First-principles data

Compound	System	Method	Remark	net Bader charge of the titanium atom in the ground state [e]	Bader charge of Ti with the core hole (hole charge included) [e]
clean C54 TiSi2(001) surface	surface Ti atom (bonded to H and 8 Si; level with the adsorbate-free surface's top heavy atom) beside intact adsorbed AlEt3, coverage 0.64 per nm²	r2SCAN on r2SCAN+rVV10 geometries	the thin slab distorts; the surface is metastable, as it has a lower form	1.25	0.85